Calculated properties

## Al2PCl (Pmn2_1, No. 31)
MACE-MPA-0 (machine-learned potential) results
polycrystalline shear modulus in the Voigt-Reuss-Hill approximation: 6.39 GPa
Hill-averaged Young's modulus: 17.41 GPa
ν_H: 0.362
longitudinal wave speed c_L in a polycrystal: 4.016 km s⁻¹
speed of sound (shear waves, polycrystal): 1.868 km s⁻¹
elastic Debye temperature θ_D: 208.1 K

## Si2GeSn (R3m, No. 160), -3.6% (0001) biaxial strain
DFT (PBEsol) results
DOS within ~0.2 eV of E_F: 0.176 states/eV per atom
mean Fermi velocity ⟨v_F⟩: 5.241 10⁵ m/s
E(ε) − E(0): 29.50 meV atom⁻¹
mean in-plane stress σ_∥ (positive = tensile): -5.280 GPa

## LaYGa2O6 (P4/mmm, No. 123), 12 GPa
DFT (PBE) results
theoretical bandgap energy: 3.09 eV

## 4H diamond (C) (P63/mmc), +1.6% uniaxial strain along [0001], other dimensions held
PET-OMat-S (machine-learned potential) results
E(ε) − E(0): 5.336 meV atom⁻¹
uniaxial stress (+ tensile, − compressive): 18.31 GPa

## InGaBi2 (R3m), -1.6% biaxial strain in the (0001) plane
DFT-LDA results
average volume per atom: 33.1 Å3/atom

## TiVP2 (Imm2), +2.4% biaxial strain in the (010) plane
DFT (PBE) results
average volume per atom: 14.9 Å3/atom

## GeSi7 (R3m, No. 160)
revTPSS results
theoretical bandgap energy: 0.48 eV

## CaMnCO4 (Ccc2, No. 37)
r2SCAN meta-GGA results
theoretical lowest unoccupied minus highest occupied band energy on the Brillouin-zone sampling grid (can exceed the band gap, 0 if smaller than 0.1 eV): 2.47 eV